Calculated properties

Crystal; Symmetry; System; Theory; Remark; Result
Σ65 (740)[001] symmetric tilt grain boundary in diamond-cubic Si; -; -; HSE06; from thin grains and few k-points, so it can be tenths of an eV off; "calculated band gap 1.23 eV; highest occupied level relative to the bulk valence band maximum 0.00 eV; lowest empty level relative to the bulk conduction band minimum 0.09 eV"
carbon; Fd-3m; pulled along [111] under a steady isostatic pressure of 4 GPa, otherwise free to deform, stress and strain zeroed after pressurization; HSE06 on r2SCAN geometries; on a coarse k-mesh that may miss the band edges; band gap (at r2SCAN's highest stress) 2.13 eV
AlN; P63mc; wurtzite structure, in uniaxial strain normal to (10-10), lateral lattice held; r2SCAN; on a k-mesh that may miss the band edges; "calculated band gap (at 0% tensile strain) 4.93 eV; calculated band gap (at 1.2% tensile strain) 4.79 eV; calculated band gap (at 3% tensile strain) 4.58 eV; calculated band gap (at 6% tensile strain) 4.22 eV; calculated band gap (at 9% tensile strain) 3.87 eV; calculated band gap (at 12% tensile strain) 3.54 eV"
boron nitride; P63/mmc; cleavage fracture on (10-10) planes, hexagonal layered crystal, split across a 1.44 Å gap between atomic planes, exposing boron and nitrogen on each side; r2SCAN+rVV10; on a k-mesh that may miss the band edges; "calculated band gap (at a rigid opening of 1.4 Å) 0.72 eV; calculated band gap (at a rigid opening of 1.9 Å) 0.33 eV; calculated band gap (at a rigid opening of 2.6 Å) 0.00 eV; calculated band gap (at a rigid opening of 3.6 Å) 0.00 eV"
WSe2; P63/mmc; cleavage on the (0001) plane, 2H polytype, cut between atomic planes 3.25 Å apart, with Se outermost on both sides; r2SCAN+rVV10; on a k-mesh that may miss the band edges; "calculated band gap (at a rigid opening of 0.15 Å) 1.15 eV; calculated band gap (at a rigid opening of 0.3 Å) 1.16 eV; calculated band gap (at a rigid opening of 0.45 Å) 1.18 eV; calculated band gap (at a rigid opening of 0.6 Å) 1.19 eV; calculated band gap (at a rigid opening of 0.7 Å) 1.19 eV; calculated band gap (at a rigid opening of 0.8 Å) 1.20 eV"
free-standing monolayer WSSe (Janus 2H); -; -; HSE06; -; calculated band gap 2.24 eV
the (310) twin boundary in monoclinic HfO2; -; -; HSE06; "from thin grains and few k-points, so it can be tenths of an eV off; the two grains' band edges are offset, which narrows the gap; a lower structure may exist"; "calculated band gap 4.95 eV; highest occupied level relative to the bulk valence band maximum 0.59 eV; lowest empty level relative to the bulk conduction band minimum -0.08 eV"
barium titanate; P4mm; tetragonal perovskite structure, in tension along [100], other stresses relaxed; HSE06 on r2SCAN geometries; "in r2SCAN the structure is unstable, or nearly so, even before it's strained; on a coarse k-mesh that may miss the band edges"; band gap (at r2SCAN's highest stress) 2.79 eV
GaN; P63mc; wurtzite structure, in biaxial tension in (11-20), equal strains in the plane, free along its normal; HSE06 on r2SCAN geometries; "past the first instability in r2SCAN; on a coarse k-mesh that may miss the band edges"; band gap (at r2SCAN's highest stress) 0.38 eV
sodium chloride; Fm-3m; cleavage fracture on (211) planes, cleaved between atomic layers 1.14 Å apart, each surface terminated by both Na and Cl; r2SCAN; on a k-mesh that may miss the band edges; "calculated band gap (at a rigid opening of 1.05 Å) 4.88 eV; calculated band gap (at a rigid opening of 1.4 Å) 4.44 eV; calculated band gap (at a rigid opening of 1.9 Å) 3.88 eV; calculated band gap (at a rigid opening of 2.6 Å) 3.33 eV; calculated band gap (at a rigid opening of 3.6 Å) 2.93 eV"
germanium; Fd-3m; pure shear stress on the (110) plane in the [001] direction; HSE06 on r2SCAN geometries; on a coarse k-mesh that may miss the band edges; band gap (at r2SCAN's highest stress) 0.00 eV
gallium arsenide; F-43m; ordered alloy with Al substituting for 1 of 4 Ga atoms, electrically neutral P-43m cell of Ga3AlAs4, shear loading along [11-2] on (111), fully relaxed apart from the imposed shear; HSE06 on r2SCAN geometries; on a coarse k-mesh that may miss the band edges; band gap (from the highest filled to the lowest empty level, so zero if the guest adds carriers, at r2SCAN's highest stress) 0.00 eV